Simulation summary

compound; space group; lab value; functional; enthalpy of formation [eV/atom]
cubic Na6O(SO4)2; Fm-3m, No. 225; -; r2SCAN; -1.87
tetragonal KSn2Br5; I4/mcm, No. 140; -; r²SCAN+rVV10; -1.14
PdSnSe4; C2/m; -; r²SCAN+rVV10; -0.39
monoclinic SrMo2O2(P2O7)2; P21/c, No. 14; -; r²SCAN+U; -2.48
orthorhombic Sr2PdO3; Immm, No. 71; -; r2SCAN; -2.28
AgBiO2; P21/m; -; r²SCAN+rVV10; -0.88
tetragonal CrGeSbO6; P42nm, No. 102; -; r²SCAN+U; -1.97
cubic perovskite SrFeO3; Pm-3m, No. 221; -; r2SCAN; -2.28
orthorhombic Na2ZnBr4; Pnma, No. 62; -; r²SCAN+rVV10; -1.46
orthorhombic Sc2GeS4; Pnma, No. 62; -; r2SCAN; -1.58
monoclinic CaMo2O7; P21, No. 4; -; r2SCAN; -2.38
CsV(SO4)2; P-3; -; r²SCAN+U; -1.99
rhombohedral CaTi(BO3)2; R-3, No. 148; -; r2SCAN; -3.04
orthorhombic CeScS3; Pnma, No. 62; -; r2SCAN; -2.33
alpha-YC2; -; formation enthalpy -26 kcal/mol (298.15 K); r2SCAN; -0.36
triclinic Sr3OsO6; P-1, No. 2; -; r2SCAN; -2.42